Calculated properties

Si: silicon with 1 B added and 3 Si removed, in charge state −1, structure 15a187; PBEsol; relative energy (starting structure = 0): -0.88 eV